First-principles data

Ba2CaB2S6 in C2/m, monoclinic by MS2 → m_e* 0.81 m₀
LaSeO3F in P2_1/m, monoclinic by PBEsol → m_e* 2.73 m₀